alpha-GaN, antisite N on the Ga sublattice, charge -2, spin 1, about C1 symmetry, nucleus: Ga with 4 N at 1.91 to 1.95 Å, 4.51 Å from the atom with the most spin / DD-PBE0 on HSE06 geometries (remark: the state is in doubt; the ground state is unsure) / ⁶⁹Ga quadrupole coupling constant 8.16 MHz / N↑ − N↓ in the atom's Voronoi cell 0.003 electrons